DFT results

SG4 predicts that VMo3 (No. 225) (under 2.5 GPa) has an electronic density of states near the Fermi level (within about 0.2 eV) of 0.523 states/eV per atom and a ⟨vF⟩ of 6.524 10⁵ m/s.
PBEsol+DMFT gives FeZn2Al6 (No. 189) (-0.5% (0001) biaxial strain) a largest long-lived d-shell local moment in the paramagnetic state of 0.146 μ_B, a maximum short-time (τ = 0) d-shell moment of 1.609 μ_B and a quasiparticle mass renormalization of 1.094.
DFT (r2SCAN) gives NbW4Mo5 (No. 123) (ε_[001] = +2%, uniaxial) a ⟨ε⊥⟩ of -0.463 %.
rev-vdW-DF2 gives TiReSe4 (No. 164) a V/N of 21 Å3/atom.
PET-OMAD-S (machine-learned potential) gives MgSn2ZnTe4 (No. 25) (remark: without LO-TO splitting) a top zone-centre optical mode of 255 cm^-1.
PET-OMat-S (machine-learned potential) predicts that MnCo3Al2 (No. 164) has a V/N of 12 Å3/atom.
r²SCAN+rVV10 gives WRu3CoSi5 (No. 99) (+2.4% (001) biaxial strain) an electronic density of states near the Fermi level (within about 0.2 eV) of 0.453 states/eV per atom, an E_strain of 19.26 meV/atom and an average in-plane stress (tensile positive) of 10.58 GPa.
DFT (r2SCAN) predicts that Fe3Co4Ni3 (No. 156) has a net spin moment of 1.8 μB per atom.